{"formula": "the reaction Ta(NH3)Cl3* → TaCl3* + NH3* on N-terminated ε-TaN(10-11)", "xc": "rev-vdW-DF2", "remark": "this method missed its lab check", "activation barrier from the adsorbed reactant [eV]": 0.92}
{"formula": "the reaction CHOH* → COH* + H* on Al-terminated Al3Ta(110)", "xc": "r2SCAN+rVV10//rev-vdW-DF2", "remark": "the same calculation in rev-vdW-DF2 missed its lab check", "activation barrier from the adsorbed reactant [eV]": 1.19}
{"formula": "reaction Al(CH3CH(CH2)CH3)(EtCp)* → Al(CH3CH(CH2)CH3)* + (EtCp)* on Al/Ir-terminated IrAl(110)", "xc": "optB88-vdW//rev-vdW-DF2", "remark": "the same calculation in rev-vdW-DF2 missed its lab check", "activation barrier from the adsorbed reactant [eV]": 0.20}
{"formula": "dissociation of cyclo[CH(SiH2)CHCHCHCH]* into cyclo[CH(SiH)CHCHCHCH]* and H* on the Si-terminated (112) surface of tetragonal MoSi2", "xc": "optB88-vdW//rev-vdW-DF2", "remark": "the same calculation in rev-vdW-DF2 missed its lab check; the surface itself rearranges; the saddle has no imaginary mode on a rigid slab", "activation barrier from the adsorbed reactant [eV]": 0.55}
{"formula": "reaction Ru(cyclo[CH2CHCHCHCHCH])(CO)3* → Ru(CO)3* + cyclo[CH2CHCHCHCHCH]* on Ru/Si-terminated CsCl-type RuSi(110)", "xc": "RPBE//rev-vdW-DF2", "remark": "only an estimate, as no saddle converged", "activation barrier from the adsorbed reactant [eV]": 0.22}
{"formula": "the reaction Al(CH3)* → Al* + CH3* on Al/Ni-terminated NiAl(110)", "xc": "rev-vdW-DF2", "remark": "this method missed its lab check", "activation barrier from the adsorbed reactant [eV]": 1.47}
{"formula": "elementary step SiH2N(C(CH3)(NCH3))(CH3)* → H* + SiHN(C(CH3)(NCH3))(CH3)* over Si-terminated RhSi(011) (structure type MnP, b < a < c setting)", "xc": "RPBE//rev-vdW-DF2", "activation barrier from the adsorbed reactant [eV]": 0.20}
{"formula": "CCCHCO* dissociation into CHCC* and CO* on Co(0001)", "xc": "r2SCAN+rVV10//rev-vdW-DF2", "remark": "the same calculation in rev-vdW-DF2 missed its lab check; its magnetic state may differ from rev-vdW-DF2's", "activation barrier from the adsorbed reactant [eV]": 0.49}
{"formula": "SiH4* → SiH3* + H* on Si-terminated C54-TiSi2(111) with preadsorbed CH3CH(CH3)O at 4.4 nm⁻²", "case": "supercell area of 1.36 nm²", "xc": "rev-vdW-DF2", "remark": "this method missed its lab check on clean surfaces' barriers; the surface itself rearranges; the layer rearranges into a lower form than its reference; an adsorbed state may be short-lived; it may split as it lands; the layer has a lower arrangement that the search missed; counts from the reactant's rearranged layer; the top may be too high, as its layer is in a higher form than the reactant's; the search may have missed a lower arrangement of the layer", "activation barrier from the adsorbed reactant [eV]": 0.69}
{"formula": "CH3N(CH)CH2CH2N(CH2)CH3* dissociation to CH3N(C)CH2CH2N(CH2)CH3* + H* on the CoAl(110) surface exposing both Al and Co", "xc": "rev-vdW-DF2", "remark": "this method missed its lab check", "activation barrier from the adsorbed reactant [eV]": 0.26}
{"formula": "reaction Rh(C2H4)2(Cp)* → Rh(cyclo[CCHCHCHCH])(C2H4)2* + H* on Rh(211) precovered with 15.7 H per nm²", "case": "supercell area of 1.78 nm²", "xc": "optB88-vdW//rev-vdW-DF2", "remark": "the same calculation in rev-vdW-DF2 missed its lab check on clean surfaces' barriers", "activation barrier from the adsorbed reactant [eV]": 0.56}
{"formula": "reaction Ru(C2H5)Cp(CO)2* → Ru(C2H5)Cp(CO)* + CO* on Ru(0001) precovered with 3.8 NH per nm²", "case": "supercell area of 1.59 nm²", "xc": "r2SCAN+rVV10//rev-vdW-DF2", "remark": "the same calculation in rev-vdW-DF2 missed its lab check on clean surfaces' barriers", "activation barrier from the adsorbed reactant [eV]": 0.35, "energy of the transition state relative to the gas-phase reactant [eV]": -2.40, "energy of the transition state less that on the clean surface, both relative to the gas [eV]": 0.77}